Calculated properties

crystal & space group & system & method & remark & result \\
\hline
MnAl & P4/mmm & -0.75% uniaxial strain along [001] & MACE-MPA-0 (machine-learned potential) & - & volume 13.3 Å³ per atom \\
C9H11ClN2O & P-1, no. 2 & P = 0.5 GPa & r²SCAN+D4 & doubtful & hole mass (harmonic mean over directions) 1.827 m_e \\
BaSrCaFeO6 & P42/mmc, no. 131 & - & HISS & - & magnetic moment 0.40 μB per atom \\
Rb2GeClBr5 & I4mm, no. 107 & biaxially strained by +2.4% in the (001) plane, cell otherwise fixed & PBEsol+D3 & - & electron effective mass 0.49 electron masses \\
LiCu2TaSeS3 & C2, no. 5 & - & DFT (PBEsol) & - & formation energy -0.77 eV per atom \\
Pb3SnCd2Te6 & P-3m1, no. 164 & P-3m1-ordered, unlike-pair fraction 0% & DFT (PBEsol) & - & volume 30.8 Å³ per atom \\
Co6Ga5Al & Cmmm & - & DFT (PBEsol) & - & volume 11.4 Å³ per atom \\
IrCuNi2Al4 & R-3m, no. 166 & - & HSE06 hybrid DFT & - & volume 12.6 Å³ per atom \\
RbMgLiTe2 & I-4m2, no. 119 & - & AM05 & - & bulk modulus 17 GPa \\
CuSiO3 & Pmma, no. 51 & - & PBE0 & not the ground state & magnetic moment 0.20 μB per atom \\
TiNb11 & Cmmm, no. 65 & -1% [100] uniaxial strain & r2SCAN meta-GGA & - & lattice constant a 4.620 Å; lattice constant b 14.09 Å; lattice constant c 6.604 Å; density 8.262 g/cm³; mean distance to the nearest neighbour 2.837 Å; longest distance from Nb to its first shell of neighbours 2.901 Å \\
ZrTaGaC & P-3m1, no. 164 & P-3m1-ordered, unlike-pair fraction 17% & PET-OMat-S (machine-learned potential) & - & volume 15.6 Å³ per atom \\